Calculated properties

We ran r2SCAN+SOC on rhombohedral C1 Ge1 Si6(11-20) (R3m) (slab thickness = 3.7 Å) and found that its E_vac − E_CBM is 4.48 eV.
When Sn replacing Ta in a sheet of Pt1 Se6 Ta2 (1 of 6 replaced) is calculated with r2SCAN-L, the DOS within ~0.4 eV of EF is 0.255 states/eV per atom.
When a neutral Ge antisite on the Ir site (4-fold site) in cubic Ge6 Ir7 Y4 (Im-3m) (34 atoms per supercell) is calculated with HISS, the DOS within ~0.4 eV of EF is 0.188 states/eV per atom.
We ran SOGGA on tetragonal Ca4 In5 Y1 (P4/mmm) and found that its DOS within ~0.2 eV of EF is 0.489 states/eV per atom.
When Cd substituting for Sb in LaSn2Sb (P4/mmm) (1 in 8) is calculated with PET-OMAD-S (machine-learned potential), the substitutional energy is 0.18 eV.
We ran HISS on the (001) surface of CaGa2Sn (Pnma) (11.3 Å film) and found that its work function is 4.26 eV.
When cubic Mo1 Nb1 W2(110) (Fm-3m) (slab thickness = 9.0 Å) is calculated with SOGGA (remark: doubtful), the DOS within ~0.2 eV of EF is 0.715 states/eV per atom.
When trigonal Mg1 Se2 Zn1 (P3m1) is calculated with PET-OMat-S+D3(BJ) (machine-learned potential), the polycrystalline shear modulus in the Voigt-Reuss-Hill approximation is 18.84 GPa, the Young's modulus (Voigt–Reuss–Hill average) is 50.73 GPa, the elastic stiffness coefficient c11 is 82.91 GPa, the elastic stiffness coefficient c12 is 44.32 GPa, the elastic stiffness coefficient c13 is 35.65 GPa and the elastic stiffness coefficient c33 is 97.83 GPa.
We ran LDA on orthorhombic H1 K1 Sn1(100) (Ama2) (slab thickness = 11.7 Å) and found that its E_vac − E_CBM is 2.82 eV.
We ran GGA-PBEsol on Bi replacing Hg (next to 1 Se and 3 Te) in orthorhombic Cd1 Hg3 Se1 Te3 (Amm2) (1 of 12 replaced) and found that its substitutional energy is 0.95 eV.
We ran MS0 on Lu replacing Hf in trigonal Hf1 S4 Se2 Zr2 (P3m1) (1 of 4 replaced) (remark: doubtful) and found that its net spin magnetic moment per cell is 0.334 μB and its maximum local spin moment is 0.025 μB.
We ran HSEsol on tetragonal Ca1 Cl2(101) (P42/mnm) (slab thickness = 10.4 Å) (remark: doubtful: it includes the strain energy of another functional's geometry) and found that its surface energy σ is 0.33 J/m^2.
We ran vdW-DF-cx on tetragonal Ca1 La2 Mg1(110) (P4mm) (slab thickness = 13.0 Å) and found that its DOS within ~0.2 eV of EF is 1.347 states/eV per atom.
When monoclinic Mo1 O12 Ta4 W1 (C2/m) is calculated with PET-OMat-S (machine-learned potential), the V/N is 12.3 Å³/atom.
When monoclinic Co2 Cu3 Pt2(100) (C2/m) (slab thickness = 10.2 Å) is calculated with HISS, the net magnetization is 0.78 Bohr magnetons per atom.
We ran HSE on monoclinic La3 O9 Sc2 Y1 (Cm) and found that its calculated largest gap near EF is 5.196 eV and its calculated E_gap (HOMO-LUMO) is 5.196 eV.
We ran LDA on a neutral vacant P site (site 2 of 4) in monoclinic As1 In6 P4 Sb1 (C2) (36-atom cell, chemical potentials of the pure elements) (remark: doubtful: it includes the strain energy of another functional's geometry) and found that its formation enthalpy is 2.55 eV.
We ran HSE on Ga replacing In in hexagonal In1 N1 Ti2 (P63/mmc) (1 of 8 replaced) and found that its DOS within ~0.4 eV of EF is 0.347 states/eV per atom.
We ran r2SCAN+D3(BJ) on a two-dimensional crystal of monoclinic Nb1 S2 Se2 W1 (C2/m) (number of layers: 1) and found that its ⟨dNN⟩ is 2.457 Å, its z_max − z_min of the atomic positions is 3.425 Å, its lattice parameter a is 3.328 Å and its b is 5.755 Å.
We ran optB88-vdW on Pt substituting for Ge in Cr3Ge (Pm-3n) (1 in 8) (remark: doubtful: it includes the strain energy of another functional's geometry) and found that its substitutional energy is 0.06 eV.
When tetragonal Al8 Ru1(001) (I4/mmm) (slab thickness = 7.8 Å) is calculated with LDA, the work function is 4.34 eV.
When a neutral Pd-on-Mo antisite in Hf2MoPd (Fm-3m) (32-atom cell, from the pure elements) is calculated with PET-MAD-S 1.6 (machine-learned potential), the formation enthalpy is -1.56 eV.
We ran r2SCAN+rVV10 on rhombohedral Co2 Cu1 Sn4 (R-3m) and found that its V/N is 18.1 Å³/atom.
We ran r²SCAN on Ti2TaRu3 (Cmmm) and found that its V/N is 14.9 Å³/atom.